Compound, Symmetry, Functional, m*_DOS (electrons) [m0], Effective conduction band density of states (300 K) [cm⁻³], Energy separation to the next conduction band [eV], Hole effective mass mp* [m0], Hole density-of-states effective mass [m0], Valence-band effective DOS at 300 K [cm⁻³]
orthorhombic Tb2TeSe2, "Immm, No. 71", r2SCAN+rVV10, 0.50, 8.8e+18, 0.82, 0.52, 1.1, 3e+19
monoclinic RbLiRe2O8, "C2/m, No. 12", r²SCAN, 8.2, 5.9e+20, 0.00, 9.6, 15, 1.5e+21
LiBaDyTe3, Cmcm, r2SCAN+rVV10, 0.47, 8e+18, 0.47, 0.52, 0.65, 1.3e+19
monoclinic TlSr2AcS4, "P2/m, No. 10", r2SCAN+rVV10, 0.82, 1.8e+19, 1.81, 0.59, 0.67, 1.4e+19